## Ag5ScF8 (space group C2)
HSE06 with independent particles, at long wavelengths results
HSE06 independent-particle birefringence in the long-wavelength limit: 0.055
long-wavelength refractive index (HSE06-IPA): 1.67

## Al₂MnO₄ spinel
hybrid DFT (HSE06) results
calculated Eg: 4.61 eV

## Sr₆CaSnB₆O₁₈ (space group R3̄)
DFT (r2SCAN) results
bulk modulus B0: 80 GPa

## Ag₃MgSc₄(001) slab (space group Pmmm)
DFT (r2SCAN) results
surface energy: 1.20 J/m²

## cubic Na3SbSe4 (space group I-43m)
r2SCAN+rVV10 results
bulk modulus B0: 24 GPa

## Co3Ni (space group P63/mmc)
DFT (r2SCAN) results
G: 115 GPa
Young modulus: 294 GPa

## TbK₃F₆ (space group P2₁/c)
DFT (r2SCAN) results
remark: 4f moments left out
total magnetic moment per atom: 0.00 μ_B/atom

## WIn₆O₁₂ (space group R3̄)
an optimally tuned hybrid (PBE-based) results
tuned fraction of short-range exact exchange: 20.7 %
spread of the WF selected for tuning: 1.21 Å²